Computed values

Sr4PbS5 (I4/mmm) / r²SCAN / formation enthalpy: -2.1 eV/atom
ordered Rb0.5K0.5AuSe (Amm2, No. 38) / GGA-PBEsol / volume: 31 Å³/atom
VRu2Zn (P4/mmm, No. 123), at 12 gigapascals / r²SCAN / wavenumber of the lowest-lying optical phonon at the Brillouin zone centre (negative if imaginary): 116.8 cm^-1
CuBrCl (P21/m, No. 11) / rVV10 / formation enthalpy: -0.6 eV/atom